Computed values

Formula	Case	Method	Remark	Result
bare Ru(0001)	reaction butanal → C4H7O* + H* (by C-H scission), 1.01 nm² cell	r²SCAN+rVV10	not checked against measurements	energy of the adsorbed products relative to the separated reactants, with surface annealing -2.26 eV
reaction MoHCp2* → MoH(Cp)* + (Cp)* on Mo(321)	-	RPBE//rev-vdW-DF2	this method puts whole depositions too far uphill	reaction energy relative to isolated adsorbed species, without coadsorbate interactions -0.89 eV